Calculated properties

| Crystal | Space group | Theory | States at the Fermi level per eV per atom of its element (La 5d) | States at the Fermi level per eV per atom of its element (La 4f) | States at the Fermi level per eV per atom of its element (Co 3d) | States at the Fermi level per eV per atom of its element (Pt 5d) |
|---|---|---|---|---|---|---|
| La₈CoPt₂ | C2/m | r2SCAN | 0.88 | 0.091 | 0.22 | 0.10 |